Computed values

transition-state theory with Eckart tunneling on r²SCAN-D4//ωB97X-D3(BJ) run on exchange reaction Al(CH₃)₂Cl(g) + Si₂H₆(g) → AlH(CH₃)₂(g) + SiH₃SiH₂Cl(g) (remark: not checked against measurements) finished: log₁₀ of the rate coefficient in cm³ molecule⁻¹ s⁻¹ at 100 °C in the high-pressure limit = -24.9, log₁₀ of the rate coefficient in cm³ molecule⁻¹ s⁻¹ at 200 °C in the high-pressure limit = -22.7, log₁₀ of the rate coefficient in cm³ molecule⁻¹ s⁻¹ at 300 °C in the high-pressure limit = -21.2, log₁₀ of the rate coefficient in cm³ molecule⁻¹ s⁻¹ at 400 °C in the high-pressure limit = -20.2
HSE06 on r²SCAN geometries run on InGaZnO₄ (amorphous), O atom (bonded to 3 Ga; to 1 In and 2 Ga without the defect; 3.19 Å from the defect) at interstitial H (charge -1; as a hydroxyl; nearest metals Zn at 2.4 Å, In at 2.6 Å, In at 2.6 Å, Zn at 2.8 Å and In at 3.2 Å) (remark: such values missed their lab check; a learned potential made the glass; it may ionize in a larger cell; metals trap two of the electrons, and in HSE06 such forms are almost never as stable as charge +1; includes a lasting rearrangement of the glass) finished: NQCC C_Q for ¹⁷O = 5.54 MHz